Simulation summary

Q: What does DFT-r2SCAN give for the (110) facet of GdAg2 (I4/mmm, no. 139) (13.0 Å thick film)?
A: The theoretical band gap is 0.00 eV.

Q: What does AM05 give for V_S^× in RbAuCdS2 (Pcca, no. 54) (periodic cell with 40 atoms)?
A: The theoretical widest gap near the Fermi level is 2.069 eV and the theoretical gap between filled and empty levels is 2.069 eV.
Experiment gives undoped RbAuCdS2 (orthorhombic) a band gap of 2.81 eV.

Q: What does PBEsol+SOC give for BaCrS3 (P63/mmc, no. 194)?
A: The density of states within about 0.2 eV of the Fermi level is 0.689 states/eV per atom, the largest spin moment on one atom is 1.781 μB and the largest orbital moment on one atom, in size is 0.030 μB.

Task: estimate the HISS result for the (100) facet of SrRuGe3 (I4mm, no. 107) (13.3 Å thick film).
Answer: density of states within about 0.2 eV of the Fermi level 0.399 states/eV per atom

Task: estimate the DFT (LDA) result for CaCu3Si3GeO12 (R-3, no. 148).
Answer: largest spin moment on one atom 0.584 μB

Task: estimate the vdW-DF3-opt1 result for a sheet of TiSn4Se10.
Answer: electron affinity 5.90 eV

Task: estimate the DD-RSH-CAM result for S_O (next to 2 Nb) in K3Nb2BiO9 (P-3m1, no. 164) (1/18 substitution) (remark: doubtful).
Answer: theoretical widest gap near the Fermi level 1.300 eV

Task: estimate the DFT-HSE06 result for V2CS (R-3m, no. 166).
Answer: density of states within about 0.4 eV of the Fermi level 0.471 states/eV per atom

Task: estimate the HSE06+D3(BJ) result for V_Nb^× in NbSiSe (P4/nmm, no. 129) (periodic cell with 48 atoms).
Answer: density of states within about 0.4 eV of the Fermi level 0.282 states/eV per atom

Task: estimate the DFT-r2SCAN result for V5Al3 (I4/mmm, no. 139).
Answer: theoretical band gap 0.00 eV

Task: estimate the DFT-PBEsol result for V_Si^× (site 3 of 5) in Si5C3 (P3m1, no. 156) (Si-rich limit, 32-atom supercell).
Answer: defect formation energy -2.10 eV

Q: What does DFT-PBEsol give for Ni substituting for Al (next to 2 Al and 10 Pt) in Pt5Al3 (Pbam) (1 in 12)?
A: The substitution energy is 1.92 eV.

Q: What does OFR2 give for Mn_Al in AlN (Fm-3m, no. 225) (1/16 substitution)?
A: The theoretical widest gap near the Fermi level is 1.571 eV and the theoretical gap between filled and empty levels is 0.000 eV.
Measurements on undoped AlN (phase not stated) find a band gap of 6.28 eV (5 K, direct, optical absorption).

Q: What does r2SCAN+SOC give for the (100) facet of Y2Pt6Si (C2/m, no. 12) (9.3 Å thick film)?
A: The work function is 4.14 eV.

Q: What does optB88-vdW give for As_P (site 4 of 4) in RuSi4P4 (P1, no. 1) (1/24 substitution) (remark: doubtful: it includes the strain energy of another functional's geometry)?
A: The substitution energy is 0.59 eV.

Q: What does DFT-HSE06 give for the (100) facet of V5Pd7 (C2/m, no. 12) (4.1 Å thick film)?
A: The spin polarisation near the Fermi level is -14.27 % and the largest spin moment on one atom is 2.562 μB.